Task: estimate the DFT (LDA) result for a (101) film of SrNi2As2 (about 8 Å thick (on the ordered crystal's own axes), with Sb for the outermost As).
Answer: calculated energy gap 0.00 eV